With r²SCAN ΔSCF, we obtain for an In atom (neighbours O at 1.99, 2.08, 2.11, 2.23 and 2.36 Å; nearest metal In at 3.24 Å; 2.27 Å from the defect) at an O vacancy (charge +2; the missing O was bonded to 3 In; nearest metals In at 2.3 Å, In at 2.3 Å, In at 2.6 Å, In at 3.0 Å and In at 3.5 Å) in amorphous-phase In2O3 (remark: not checked against measurements; a learned potential made the glass; includes a lasting rearrangement of the glass; without the cell's charged background, about 0.2 eV higher per unit of positive charge) a ΔBE(In 3d) relative to the In mean in the defect-free film of 0.16 eV.

Calculations on an In atom (neighbours O at 2.09, 2.17, 2.17, 2.17 and 2.39 Å; H at 1.92 Å; nearest metal Zn at 2.86 Å; 1.92 Å from the defect) at interstitial H (charge -1; as H on metal; nearest metals In at 1.9 Å, In at 2.0 Å, Zn at 2.8 Å, In at 2.9 Å and Zn at 3.1 Å) in amorphous In-Zn oxide (In:Zn = 1:2) with LAK ΔSCF on r²SCAN geometries (remark: not checked against measurements; a learned potential made the glass; usually not the lowest form at this charge; without the cell's charged background, about 0.2 eV higher per unit of positive charge) yield a ΔBE(In 3d) relative to the In mean in the defect-free film of -0.28 eV.

Calculations on an In atom (neighbours O at 2.07, 2.07, 2.20, 2.28, 2.28 and 2.53 Å; nearest metal In at 3.02 Å) in amorphous InGaO_x (In/Ga = 1/2) (defect-free, melt-quenched sample 8) with HSE06 ΔSCF on r²SCAN geometries (remark: not checked against measurements; a learned potential made the glass) yield a ΔBE(In 3d) relative to the In mean in the defect-free film of 0.48 eV.

Calculations on an In atom (neighbours O at 1.99, 2.06, 2.18, 2.29 and 2.61 Å; nearest metal In at 3.16 Å; 2.46 Å from the defect) at an O vacancy (charge +2; the missing O was bonded to 3 In; nearest metals In at 2.2 Å, In at 2.5 Å, In at 3.1 Å, Ga at 3.5 Å and In at 3.5 Å) in amorphous indium gallium zinc oxide with an atomic ratio of In:Ga:Zn = 3:1:1 with LAK ΔSCF on r²SCAN geometries (remark: not checked against measurements; a learned potential made the glass; without the cell's charged background, about 0.2 eV higher per unit of positive charge) yield a ΔBE(In 3d) relative to the In mean in the defect-free film of 0.80 eV.

With HSE06 ΔSCF on r²SCAN geometries, we obtain for an In atom (with a share of the trapped electrons; neighbours O at 2.08, 2.12, 2.12 and 2.36 Å; nearest metal Zn at 2.53 Å; 2.2 Å from the defect) at an O vacancy with one H 2.9 Å away (charge -1; as H on metal; the missing O was bonded to 2 In and 2 Ga; the metals nearest to the vacant site are Zn at 0.9 Å, In at 2.2 Å, In at 2.4 Å, Ga at 2.6 Å and Zn at 3.4 Å) in amorphous indium gallium zinc oxide with an atomic ratio of In:Ga:Zn = 2:3:1 (remark: not checked against measurements; a learned potential made the glass; metals trap two of the electrons, and in HSE06 such forms are almost never as stable as charge +1; without the cell's charged background, about 0.2 eV higher per unit of positive charge) a ΔBE(In 3d) relative to the In mean in the defect-free film of -0.58 eV.

Calculations on an In atom (neighbours O at 2.18, 2.20, 2.21, 2.26 and 2.47 Å; H at 1.78 Å; nearest metal Zn at 3.24 Å; 1.78 Å from the defect) at an O vacancy holding two H (charge 0; as two H on metals; the missing O was bonded to 1 In, 1 Ga and 1 Zn; nearest metals Zn at 2.1 Å, Ga at 2.2 Å, In at 2.6 Å, Ga at 2.8 Å and Zn at 3.1 Å) in amorphous indium gallium zinc oxide with an atomic ratio of In:Ga:Zn = 1:4:1 with LAK ΔSCF on r²SCAN geometries (remark: not checked against measurements; a learned potential made the glass) yield a ΔBE(In 3d) relative to the In mean in the defect-free film of -0.24 eV.

With LAK ΔSCF on r²SCAN geometries, we obtain for an In atom (neighbours O at 2.08, 2.10, 2.18 and 2.20 Å; H at 1.76 Å; nearest metal Ga at 2.98 Å; 1.76 Å from the defect) at interstitial H (charge -1; as H on metal; nearest metals In at 1.8 Å, Ga at 2.5 Å, Ga at 2.7 Å, Ga at 2.9 Å and Ga at 3.0 Å) in amorphous InGaO_x (In/Ga = 1/5) (remark: not checked against measurements; a learned potential made the glass; usually not the lowest form at this charge; without the cell's charged background, about 0.2 eV higher per unit of positive charge) a ΔBE(In 3d) relative to the In mean in the defect-free film of -0.65 eV.

With LAK ΔSCF on r²SCAN geometries, we obtain for an In atom (with a share of the trapped electrons; neighbours O at 2.16, 2.20, 2.29, 2.40 and 2.55 Å; nearest metal Zn at 2.65 Å; 5.23 Å from the defect) at interstitial H (charge -1; as a hydroxyl; nearest metals Ga at 2.4 Å, Ga at 2.6 Å, Ga at 2.6 Å, Zn at 2.7 Å and Zn at 2.8 Å) in amorphous indium gallium zinc oxide with an atomic ratio of In:Ga:Zn = 1:1:4 (remark: not checked against measurements; a learned potential made the glass; it may ionize in a larger cell; metals trap two of the electrons, and in HSE06 such forms are almost never as stable as charge +1; includes a lasting rearrangement of the glass; without the cell's charged background, about 0.2 eV higher per unit of positive charge) a ΔBE(In 3d) relative to the In mean in the defect-free film of -0.76 eV.

With r²SCAN ΔSCF, we obtain for an In atom (neighbours O at 2.18, 2.22, 2.22, 2.25 and 2.44 Å; H at 1.79 Å; nearest metal Zn at 3.00 Å; 1.79 Å from the defect) at an O vacancy holding one H (charge -1; as H on metal; the missing O was bonded to 3 In; nearest metals In at 2.1 Å, In at 2.6 Å, In at 2.6 Å, Ga at 2.6 Å and Ga at 3.1 Å) in amorphous In-Ga-Zn oxide (In:Ga:Zn = 2:1:3) (remark: not checked against measurements; a learned potential made the glass; the structure isn't a minimum in HSE06; it may ionize in a larger cell; metals trap two of the electrons, and in HSE06 such forms are almost never as stable as charge +1; without the cell's charged background, about 0.2 eV higher per unit of positive charge) a ΔBE(In 3d) relative to the In mean in the defect-free film of 0.10 eV.

Calculations on an In atom (with a share of the trapped electrons; neighbours O at 2.14, 2.23 and 2.45 Å; H at 1.97 Å; nearest metal In at 3.24 Å; 1.52 Å from the defect) at an O vacancy with one H 3.1 Å away (charge -1; as H on metal; the missing O was bonded to 3 In; the metals nearest to the vacant site are In at 1.5 Å, In at 2.1 Å, In at 2.4 Å, Zn at 2.4 Å and In at 3.6 Å) in amorphous InZnO_x (In/Zn = 2/1) with HSE06 ΔSCF on r²SCAN geometries (remark: not checked against measurements; a learned potential made the glass; it may ionize in a larger cell; metals trap two of the electrons, and in HSE06 such forms are almost never as stable as charge +1; includes a lasting rearrangement of the glass; without the cell's charged background, about 0.2 eV higher per unit of positive charge) yield a ΔBE(In 3d) relative to the In mean in the defect-free film of -0.26 eV.

Calculations on an In atom (neighbours O at 2.12, 2.14, 2.15, 2.18, 2.30 and 2.33 Å; nearest metal Zn at 2.93 Å; 3.96 Å from the defect) at an O vacancy (charge +2; the missing O was bonded to 4 In; nearest metals In at 2.1 Å, In at 2.2 Å, In at 2.5 Å, In at 2.7 Å and In at 3.0 Å) in amorphous indium gallium zinc oxide with an atomic ratio of In:Ga:Zn = 10:1:1 with LAK ΔSCF on r²SCAN geometries (remark: not checked against measurements; a learned potential made the glass; includes a lasting rearrangement of the glass; without the cell's charged background, about 0.2 eV higher per unit of positive charge) yield a ΔBE(In 3d) relative to the In mean in the defect-free film of -0.20 eV.

With r²SCAN ΔSCF, we obtain for an In atom (with a share of the trapped electrons; neighbours O at 2.07, 2.25, 2.27 and 2.30 Å; nearest metal In at 2.75 Å; 1.87 Å from the defect) at an O vacancy with one H 2.5 Å away (charge -1; as H on metal; the missing O was bonded to 3 In; the metals nearest to the vacant site are In at 1.6 Å, In at 1.9 Å, In at 2.2 Å, Ga at 3.2 Å and In at 3.5 Å) in amorphous In-Ga oxide (In:Ga = 1:1) (remark: not checked against measurements; a learned potential made the glass; metals trap two of the electrons, and in HSE06 such forms are almost never as stable as charge +1; without the cell's charged background, about 0.2 eV higher per unit of positive charge) a ΔBE(In 3d) relative to the In mean in the defect-free film of -0.06 eV.

With r²SCAN ΔSCF on HSE06 geometries, we obtain for an In atom (bonded to 5 O at 2.03 to 2.28 Å; 4.2 Å from the defect's centre; 3.1 Å into the amorphous In2O3 from the interface) at an O vacancy with added N (charge +5; 0.4 Å into the amorphous In2O3 from the interface) in a stack of a-HfO2/a-In2O3 stack (remark: atoms' shifts narrowly missed their lab check; one small model of the interface; includes a wider rearrangement of the stack; an unsure alignment; atoms move off their sites; the passivant doesn't stay bonded at the defect; a lower structure may be missing) an In 3d XPS peak shift toward higher binding energy from the average position inside the amorphous In2O3 before the defect is introduced of 0.32 eV.

With LAK ΔSCF on r²SCAN geometries, we obtain for an In atom (with a share of the trapped electrons; neighbours O at 2.10, 2.16, 2.21 and 2.27 Å; nearest metal Ga at 2.73 Å; 1.8 Å from the defect) at an O vacancy (charge 0; the missing O was bonded to 2 In and 1 Ga; nearest metals Ga at 1.6 Å, In at 1.8 Å, In at 2.5 Å, In at 3.3 Å and In at 3.5 Å) in amorphous In-Ga-Zn oxide (In:Ga:Zn = 4:1:1) (remark: not checked against measurements; a learned potential made the glass) a ΔBE(In 3d) relative to the In mean in the defect-free film of -0.22 eV.

With HSE06 ΔSCF on r²SCAN geometries, we obtain for an In atom (with a share of the trapped electrons; neighbours O at 2.04, 2.10, 2.12, 2.24 and 2.37 Å; nearest metal Ga at 3.12 Å; 2.25 Å from the defect) at an O vacancy (charge 0; the missing O was bonded to 2 In and 2 Ga; nearest metals Ga at 1.7 Å, In at 2.3 Å, Ga at 2.4 Å, In at 2.5 Å and Ga at 3.5 Å) in amorphous InGaO_x (In/Ga = 3/1) (remark: not checked against measurements; a learned potential made the glass; the structure isn't a minimum in HSE06; it may ionize in a larger cell) a ΔBE(In 3d) relative to the In mean in the defect-free film of -0.31 eV.

Calculations on an In atom (neighbours O at 2.10, 2.16, 2.17, 2.19 and 2.63 Å; H at 1.77 Å; nearest metal Zn at 3.24 Å; 1.77 Å from the defect) at interstitial H (charge -1; as H on metal; nearest metals In at 1.8 Å, Zn at 1.9 Å, In at 2.8 Å, Zn at 2.9 Å and In at 2.9 Å) in amorphous InZnO_x (In/Zn = 5/1) with HSE06 ΔSCF on r²SCAN geometries (remark: not checked against measurements; a learned potential made the glass; usually not the lowest form at this charge; without the cell's charged background, about 0.2 eV higher per unit of positive charge) yield a ΔBE(In 3d) relative to the In mean in the defect-free film of -0.39 eV.